We ran r²SCAN on wurtzite Al0.75Sc0.25N in which Mg replaces 12.5% of the cations and 4.17% of the N sites are left vacant for charge compensation (stress-free, one quasi-random Al30Sc12Mg6N46 cell) (remark: the same calculation in r2SCAN+rVV10 missed its lab check) and found that its electromechanical coupling factor kt² is 21.5 %.
We ran GGA-PBEsol on wz-AlN with a cation-site Er concentration of 25% (stress-free, one quasi-random Al36Er12N48 cell) (remark: the same calculation in r2SCAN+rVV10 missed its lab check) and found that its electromechanical coupling factor kt² is 13.3 %.
We ran HSE on wz-GaN with a cation-site La concentration of 41.7% (stress-free, one quasi-random Ga28La20N48 cell) (remark: not checked against measurements) and found that its electromechanical coupling factor kt² is 5.6 %.
We ran r²SCAN on wurtzite GaN with Lu on 8.33% of the cation sites ((0001) film at +2% biaxial strain, one quasi-random Ga44Lu4N48 cell) (remark: not checked against measurements) and found that its electromechanical coupling factor kt² is 5.2 %.
When wz-GaN with a cation-site Sc concentration of 41.7% ((0001) film at 0% biaxial strain, one quasi-random Ga28Sc20N48 cell) is calculated with GGA-PBEsol (remark: not checked against measurements), the electromechanical coupling factor kt² is 13.5 %.
When Zn-Ti co-doped wurtzite AlN with 16.7% Zn and 16.7% Ti on the cation sites ((0001) film at -1% biaxial strain, one quasi-random Al32Zn8Ti8N48 cell) is calculated with r2SCAN+rVV10 (remark: this method missed its lab check), the electromechanical coupling factor kt² is 5.0 %.
When wz-Al0.75Sc0.25N with a cation-site Y concentration of 12.5% (stress-free, one quasi-random Al30Sc12Y6N48 cell) is calculated with DFT-LDA (remark: the same calculation in r2SCAN+rVV10 missed its lab check), the electromechanical coupling factor kt² is 24.6 %.
When wurtzite Zn0.67Mg0.33O with S on 2.08% of the anion sites (stress-free, one quasi-random Zn32Mg16O47S cell) is calculated with HSE (remark: not checked against measurements), the electromechanical coupling factor kt² is 11.0 %.
When wurtzite Al0.75Sc0.25N with 8.33% Be on the cation sublattice and 8.33% O on the anion sublattice (stress-free, one quasi-random Al32Sc12Be4N44O4 cell) is calculated with DFT-LDA (remark: the same calculation in r2SCAN+rVV10 missed its lab check), the electromechanical coupling factor kt² is 23.3 %.
We ran GGA-PBEsol on wz-AlN with a cation-site La concentration of 16.7% ((0001) film at -1% biaxial strain, one quasi-random Al40La8N48 cell) (remark: the same calculation in r2SCAN+rVV10 missed its lab check) and found that its electromechanical coupling factor kt² is 3.6 %.
We ran HSE on wurtzite AlN with Mg and Hf substituting for 25% and 25% of all cations, respectively, and confined to every second (0001) plane (stress-free, Al24Mg12Hf12N48 cell) (remark: the same calculation in r2SCAN+rVV10 missed its lab check) and found that its electromechanical coupling factor kt² is 18.4 %.
We ran HSE on wurtzite Al0.67Sc0.33N with 2.08% Zn on the cation sublattice and 2.08% O on the anion sublattice (stress-free, one quasi-random Al31Sc16ZnN47O cell) (remark: the same calculation in r2SCAN+rVV10 missed its lab check) and found that its electromechanical coupling factor kt² is 24.9 %.
We ran DFT-LDA on wurtzite-type AlN with yttrium on 8.33% of the cation sites, filling adjoining basal planes sequentially (stress-free, Al44Y4N48 cell) (remark: the same calculation in r2SCAN+rVV10 missed its lab check) and found that its electromechanical coupling factor kt² is 9.0 %.
When wurtzite AlN with B on 16.7% of the cation sites ((0001) film at -2% biaxial strain, one quasi-random Al40B8N48 cell) is calculated with GGA-PBEsol (remark: the same calculation in r2SCAN+rVV10 missed its lab check; linear only in small strains; functionals disagree widely), the electromechanical coupling factor kt² is 1.0 %.
We ran r2SCAN+rVV10 on wurtzite AlN with In on 33.3% of the cation sites ((0001) film at +1% biaxial strain, one quasi-random Al32In16N48 cell) (remark: this method missed its lab check) and found that its electromechanical coupling factor kt² is 7.0 %.
We ran HSE on wurtzite AlN with Be on 8.33% of the cation sites and Hf on 8.33% of the cation sites (stress-free, one quasi-random Al40Be4Hf4N48 cell) (remark: the same calculation in r2SCAN+rVV10 missed its lab check) and found that its electromechanical coupling factor kt² is 6.5 %.